| Formula | Symmetry | Case | Functional | Result | experimental value |
|---|---|---|---|---|---|
| TlGa(SeO$_4$)$_2$ | P321, trigonal | - | r²SCAN+rVV10 | formation energy -1.01 eV/atom | - |
| rutile GeO$_2$ | P4$_2$/mnm, tetragonal | - | r²SCAN, quasi-harmonic to first order | mean linear thermal expansion at 300 K by r2SCAN 5.3 10⁻⁶/K; mean linear thermal expansion from 300 to 1000 K by r2SCAN 7.0 10⁻⁶/K; mean Grüneisen parameter at 300 K by r2SCAN 1.25; thermal pressure coefficient at 300 K by r2SCAN 3.75 MPa/K; thermal expansion along a at 300 K by r2SCAN 6.9 10⁻⁶/K; thermal expansion along b at 300 K by r2SCAN 6.9 10⁻⁶/K | linear thermal expansion coefficient 4.51 10⁻⁶/K (tetragonal, 300 K, directional average), Grüneisen parameter 1.166 (rutile, 293 K, thermal, from Hill average bulk modulus, ultrasonic pulse), linear thermal expansion coefficient 7.01 10⁻⁶/K (tetragonal, in the basal plane, 300 K) |
| CdAl4As4Se | Imm2 | - | r²SCAN | volume 23.8 Å³/atom | - |
| Ce$_4$N$_3$F (100) | Cmmm, orthorhombic | - | r²SCAN | work function 2.79 eV | - |
| Ca$_3$YPt$_4$ | I4/mmm, tetragonal | - | r²SCAN | shear modulus 35 GPa; Young's modulus 93 GPa | - |
| Li$_2$Ta$_3$N$_5$ (20$\bar{1}$) | C2/m, monoclinic | - | r²SCAN | work function 3.23 eV | - |
| L21 Co$_2$VAl | - | - | r²SCAN+DMFT at 600 K with a fixed double counting | resistivity's change with a tenth of the assumed scattering rate 42 %; paramagnet's electronic thermal conductivity at 600 K by DMFT 10.8 W/(m K) | - |
| AgScSe$_2$ | P$\bar{3}$m1, trigonal | - | strained cells' levels (r²SCAN, without spin-orbit coupling) | electrons' deformation potential 1.2 eV | - |
| wurtzite-stannite Cu$_2$MgSiSe$_4$ | - | - | r²SCAN+rVV10 | density 4.74 g/cm³; energy above competing phases 22 meV/atom; cohesive energy 3.84 eV/atom | density 4.676 g/cm³ (orthorhombic, single crystal, calculated from X-ray cell) |
| TlLaS2 | R-3m | - | r²SCAN | calculated band gap 2.35 eV | - |
| TiWN2 | P4/mmm | - | r²SCAN | ratio of the second-greatest to the greatest of the three principal plasma energies 1; share of sunlight that a flat surface absorbs 13 %; transmittance of daylight through a film 200 nm thick 0.00 %; plasmonic quality −ε1/ε2 at 555 nm 3.47; reflectance at 555 nm 88 %; contrast of the reflectance between polarisations at 555 nm 2 points | - |
| Mn$_3$Pt$_5$ | Cmmm, orthorhombic | u: 8.0, j: 1.3, double counting: fixed, bands: r2scan, kelvin: 600, wavelength: 5000 | r²SCAN+DMFT at 600 K with U = 8 eV, J = 1.3 eV and a fixed double counting, paramagnetic, from the conductivity under 0.5 eV | plasma energy of the conductivity under 0.5 eV by DMFT 5.15 eV | - |
| As$_2$Te$_2$Se (0001) | R$\bar{3}$m, rhombohedral | - | r²SCAN+D4 | ionization energy 4.95 eV | - |
| Ti$_3$Ni$_4$Al$_2$ | P$\bar{3}$m1, trigonal | - | r²SCAN, from the Fermi surface | mean plasma frequency 2.29 eV | - |
| B-type Ho$_2$O$_3$ | - | - | r²SCAN+rVV10 | density 9.40 g/cm³; energy above competing phases 20 meV/atom | Ho2O3 (cubic, Ia-3): density 8.36 g/cm³ |
| Cu$_6$ZnAl$_3$ | P3m1, trigonal | - | r²SCAN | formation energy 0.01 eV/atom | - |